Calculated properties

4H-carborundum, Hg substitutional on Si, at the h site of Si, total magnetic moment 1 μ_B for q = -1 and 0 μ_B for q = -2 | DFT-r2SCAN (remark: such energies were too low in their lab check) | Eem for electron capture at q = -1 (vertical, if radiative) 1.06 eV | vertical excitation energy from the defect level to the CBM, initial charge state -2 1.56 eV | vertical emission energy for radiative hole capture at charge state -2 1.05 eV | Franck-Condon photoionization energy for hole release from charge -1 1.55 eV
polar orthorhombic (Pca21) ZrO2 with Nb on 3.12% of the cation sites and N on 1.56% of the anion sites, stress-free, one quasi-random Zr31NbO63N cell, uniform polarization reversal with oxygen crossing the cation planes, through Pbcm | DFT-PBEsol (remark: not checked against measurements) | energy barrier for polarization reversal 131.9 meV per formula unit | ΔE(reversed − initial), same dopant site occupancy 3.9 meV per formula unit | Psp (half the switching charge along c) 66.0 μC cm⁻²
InGaZnO4 in the amorphous phase, O atom (bonded to 1 In and 2 Zn; 3.64 Å from the defect) at an O vacancy holding one H (charge -1; as H on metal; the missing O was bonded to 2 Ga and 2 Zn; nearest metals Zn at 2.0 Å, Ga at 2.0 Å, Zn at 2.0 Å, Ga at 2.4 Å and Zn at 3.3 Å) | DFT-r2SCAN (remark: not checked against measurements; a learned potential made the glass; metals trap two of the electrons, and in HSE06 such forms are almost never as stable as charge +1; without the cell's charged background, about 0.2 eV higher per unit of positive charge; with the core hole its sign may differ) | O 1s binding energy shift in the initial-state approximation, relative to the O mean in the pristine film -0.63 eV | ΔEB(O 1s, initial state) with respect to the same site in the defect-free cell -0.07 eV
gaseous (CH2SiCl2)2, name: 1,1,3,3-tetrachloro-1,3-disilacyclobutane | r2SCAN-D4//ωB97X-D3(BJ) (remark: not checked against measurements) | VDE of the anion 2.82 eV
gas-phase dissociation RhCp(C2H4)(CO) → RhCp(CO) + C2H4 | B2GP-PLYP-D3(BJ)//ωB97X-D3(BJ) (remark: not checked against measurements; a ground state's spin is unsure) | 0 K bond dissociation energy 2.19 eV
isolated Mo adatom on Ir(111) under 1.5% biaxial compressive strain | RPBE (remark: the same calculation in r2SCAN+rVV10 missed its lab check on metal adatoms) | adsorption energy referenced to the isolated gas-phase atom (negative if bound) -4.388 eV
amorphous Al2O3 with 7.2 OH per nm², butylsilane adsorbed, 1.11 nm² cell, gas at 10 Pa | transition-state theory on rev-vdW-DF2//r2SCAN+rVV10 (remark: not checked against measurements; includes a surface proton's move; one patch of a glass that a learned potential made; the slab has a lower form) | base-10 logarithm of the equilibrium fractional coverage of the intact adsorbate at 250 °C, without reactions -8.0
surface reaction CHCCH_ads → CHC_ads + CH_ads on TaSi2(10-12), Si termination | rev-vdW-DF2 (remark: not checked against measurements; the surface itself rearranges) | reaction energy with each species adsorbed separately -0.22 eV
non-crystalline In–Ga–Zn oxide with [In]:[Ga]:[Zn] = 2:1:2, Ga atom (neighbours O at 1.86, 1.89 and 1.90 Å; H at 1.60 Å; nearest metal Ga at 2.99 Å; 1.6 Å from the defect) at interstitial H (charge -1; as H on metal; nearest metals Ga at 1.6 Å, Ga at 2.1 Å, Zn at 2.9 Å, Ga at 3.2 Å and Ga at 3.2 Å) | r2SCAN ΔSCF (remark: not checked against measurements; a learned potential made the glass; usually not the lowest form at this charge; without the cell's charged background, about 0.2 eV higher per unit of positive charge) | Ga 2p XPS binding energy shift vs. the mean over Ga atoms in the defect-free film -0.05 eV
Sc-doped polar orthorhombic HfO2 (Pca2₁) with Sc on 6.25% of cation sites and charge-compensating vacancies on 1.56% of O sites, σ = 0, Hf30Sc2O63 SQS (one configuration), homogeneous P reversal through P4_2/nmc | DFT (LDA) (remark: the same calculation in r2SCAN+rVV10 missed its lab check; real films switch at far lower fields) | intrinsic coercive field from the maximum slope of the switching path, forward 15.2 MV/cm | Ec,int from the path's maximum slope, backward direction 14.5 MV/cm
polar dissociation of an isolated RhF(NH2) molecule to Rh(NH2)⁺ and F⁻ by electron impact | ωB97M-V//ωB97X-D3(BJ) (remark: not checked against measurements; a ground state's spin is unsure) | thermochemical onset at 0 K 8.36 eV
reaction SiHOCH(CH2N(CH3)2)(CH3)* → dmap* + SiH* on Ni/Si-terminated NiSi(010) (axes b < a < c), dmap: 1-dimethylamino-2-propoxide | harmonic transition-state theory on optB88-vdW//rev-vdW-DF2 (remark: the same calculation in rev-vdW-DF2 missed its lab check on barriers) | log10 of the forward rate constant in s⁻¹ at 200 °C 11.4 | log10 of the forward rate constant in s⁻¹ at 300 °C 11.6 | log10 of the forward rate constant in s⁻¹ at 400 °C 11.7 | base-10 logarithm of the per-site reverse rate constant in s⁻¹ at 300 °C and unit coverages 7.9
sinoite (disilicon dinitride oxide), O-on-N antisite, charge 0, spin 1/2, about C1 symmetry, nucleus: N with 3 Si at 1.73 to 1.74 Å, 2.67 Å from the atom with the most spin | DFT-HSE06 (remark: this charge is never the stable one) | smallest-magnitude principal value of the ¹⁴N hyperfine tensor 5.92 MHz | ¹⁴N HFC principal value Aii (second largest in magnitude) 5.94 MHz | A(¹⁴N) principal value (largest in magnitude) 13.6 MHz | core-polarization correction to the ¹⁴N Fermi-contact hyperfine coupling -2.25 MHz
Si(001)-(2×1):H, reaction GeH3(g) + H* → GeH4(g) (abstraction by a radical) at a surface Si atom, calculated in a cell of 2.36 square nanometers | HSE06-D3(BJ)//r2SCAN+rVV10 with a CCSD(T) cluster correction (remark: not checked against measurements) | adsorption energy prior to reaction (negative values indicate binding) -0.31 eV | ΔE from infinitely separated reactants to infinitely separated products -0.26 eV | relative energy of the adsorbed product state before desorption (separated reactants = 0) -0.45 eV | gaseous product desorption energy 0.19 eV
non-crystalline In–Ga–Zn oxide with [In]:[Ga]:[Zn] = 5:1:3, In atom (bonded to 5 O at 2.03 to 2.28 Å), melt-quench model no. 3, without defects | r2SCAN with semicore states (remark: such values missed their lab check, which had only other elements; a learned potential made the glass) | ¹¹⁵In C_Q 202 MHz
gas-phase reaction SiI3CH2CHCH2 → CH2CHCH2 + SiI3 | PBE0-D3(BJ) (remark: not checked against measurements) | reaction enthalpy at 298 K 269.1 kJ mol⁻¹ | entropy change on reaction at a temperature of 298 K and a pressure of 1 bar 173 J/(mol K)
free-standing HfO2 slab (parent phase: antipolar orthorhombic Pbca, orientation: (100), cation layers: 3), Miller indices referred to a 10.0 × 5.2 × 5.0 Å cell, clean surface | PBEsol on r2SCAN+rVV10 geometries (remark: not checked against measurements) | ΔE_bulk of the parent phase relative to the m-phase (P21/c) 42.3 meV per cation
wurtzite GaN (P63mc), F on N's site next to a vacancy of Ga, charge +2, spin 3/2, about Cs symmetry, nucleus: Ga with 4 N at 1.93 to 1.95 Å, 1.94 Å from the atom with the most spin, mean of 2 alike | DD-PBE0 on HSE06 geometries (remark: a state with opposed spins is lower; the ground state is unsure; the isotropic part lacks core polarization) | ⁶⁹Ga isotropic hyperfine coupling -32.6 MHz | b(⁶⁹Ga) (axial hf term, A∥ = a + 2b) -0.40 MHz
one K atom on free-standing monolayer 1H-WSe2 with a vacancy of one W and all its six Se neighbours, where it lands | r2SCAN+rVV10 | net atomic charge of K from Bader analysis 0.85 e | site-projected moment of K (Hirshfeld scheme) 0.00 μB | N↑ − N↓ 1 μB | shortest K-Se distance 3.37 Å | shortest K-W distance 3.99 Å
isolated Li adatom on an unsupported InSe monolayer | DFT-HSE06 (remark: such sites, shapes and spins missed their lab check) | Bader charge of the Li atom in charge state -1 0.88 e
MoF* + H* → Mo* + HF* on an Si-terminated tetragonal-phase MoSi2(112) slab | rev-vdW-DF2 (remark: the saddle is only one stage's, and another may be higher; DFT didn't follow the whole path) | breaking Mo-F bond distance at the TS 3.32 Å | forming F-H bond distance at the TS 0.95 Å | rigid-slab imaginary frequency at the first-order saddle point, given as a positive number 42 cm⁻¹ | net Bader charge on the adsorbate in the activated complex 0.05 e | zero-point vibrational energy correction to the forward reaction barrier 0.04 eV
In-Zn-O in the amorphous phase (In:Zn at. ratio 1:3), Zn atom (bonded to 4 O at 1.95 to 2.06 Å), melt-quench model no. 2, without defects | LAK on r2SCAN geometries (remark: such values missed their lab check; a learned potential made the glass) | ⁶⁷Zn quadrupole coupling C_Q (eQV_zz/h) 23.0 MHz
surface reaction SiHCl2(a) → SiCl2(a) + H(a) on the Si termination of TiSi(210) (unit cell axes b < c < a) | optB88-vdW//rev-vdW-DF2 (remark: the same calculation in rev-vdW-DF2 missed its lab check) | activation energy from the adsorbed reactant 0.58 eV
amorphous TiO2 with 4.1 OH per 100 Å² of surface, reaction [C4H9S]* + MoO2Cl2 → Cl* + [C4H9S]MoO2Cl at a full inhibitor layer of butanethiol (bound by BuSH + OH* → C4H9S* + H2O; 2.7 per nm²), surface cell area 1.46 nm², p = 10 Pa | transition-state theory on r2SCAN+rVV10 (remark: not checked against measurements; no saddle was found; one patch of a glass that a learned potential made; the products lie above the transition state; with estimated vibrations) | log10 of the reactive sticking probability at 400 °C -0.1
the gas-phase ion-pair formation e⁻ + C2F3 → CF2C⁺ + F⁻ + e⁻, parent molecule: trifluorovinyl radical | CCSD(T)//ωB97X-D3(BJ) (remark: not checked against measurements) | thermochemical onset at 0 K 11.86 eV
α-cristobalite SiO2(101) with 4.9 single silanols per nm², band of the bend of OH bonded to Si (mixed with the Si-O stretch of OH bonded to Si; the lower in wavenumber of 2 such; 3 modes per cell) at the reacting site before the step O-H* + Si(nPr)Cl3 → O-Si(nPr)Cl2* + HCl, 1.6 nm² cell | r2SCAN+rVV10 (remark: not checked against measurements) | per-cell infrared absorption intensity for light polarized normal to the surface 230 km/mol
In-Zn-O in the amorphous phase (In:Zn at. ratio 1:5), random atom, defect-free | HSE06 ΔSCF on r2SCAN geometries (remark: not checked against measurements; a learned potential made the glass) | Zn 2p binding energy minus its mean over Zn atoms in the defect-free film, lowest of 4 sites -0.21 eV | highest Zn 2p core-level shift among 4 sites, relative to the mean Zn 2p binding energy of the defect-free film 0.27 eV | 1σ width of the Zn 2p core-level shift (CLS) distribution for 4 sites 0.21 eV
YPb2 (Cmcm), r2SCAN structure, axes c < a < b | DFT-PBEsol | a-axis ρ₀λ figure of merit in the constant-mean-free-path approximation 17.3 ×10⁻¹⁶ Ω m² | ρ₀λ product along b (constant mean free path approximation) 19.2 ×10⁻¹⁶ Ω m² | c-axis ρ₀λ figure of merit in the constant-mean-free-path approximation 11.4 ×10⁻¹⁶ Ω m² | ρ0λ from the directionally averaged conductivity in the constant-mean-free-path approximation 15.2 ×10⁻¹⁶ Ω m²
H-covered, 2×2-reconstructed InP(001) surface, reaction Ga(CH3)3(g) + H* → Ga(CH3)2* + CH4(g) (exchange with a surface group; the molecule's C atom bonds to the surface group's H atom, and the rest of the molecule stays on the surface) at a surface P atom, one hydrogen bonded to each dimer, in-plane cell area 1.39 nm² | transition-state theory on RPBE//r2SCAN+rVV10 (remark: not checked against measurements) | base-10 logarithm of the per-site rate (s⁻¹, per free site) of barrier crossing from the gas at 1 Torr and 400 °C -5.7 | base-10 logarithm of the per-site rate (s⁻¹, per free site) of barrier crossing from the gas at 1 Torr and 550 °C -4.5 | base-10 logarithm of the per-site rate (s⁻¹, per free site) of barrier crossing from the gas at 1 Torr and 700 °C -3.7
pristine AlN (10-10) facet, C atom (in C4H12NSi; bonded to 3 H and N; one of 2 alike) of reacted SiMe2(NMe2)2 (split into C4H12NSi (on Al and N) and C2H6N (on Al)), coverage = 1.08/nm2 | HSE06 ΔSCF on r2SCAN+rVV10 geometries (remark: not checked against measurements; other products may be lower) | C 1s BE shift referenced to C attached to 3 H and one N in BDMADMS vapor -0.07 eV
a single P adatom on bare θ-TaN(0001), ending in Ta | rev-vdW-DF2 (remark: the same calculation in r2SCAN+rVV10 missed its lab check on barriers) | lowest hopping diffusion barrier 0.739 eV
Mo(110) with 25% of its top-layer atoms replaced by Pt | r2SCAN+rVV10 (remark: the added element's arrangement is assumed) | surface d-band centre of Mo, referenced to the Fermi energy -0.28 eV | surface d-band centre of Pt, referenced to the Fermi energy -3.03 eV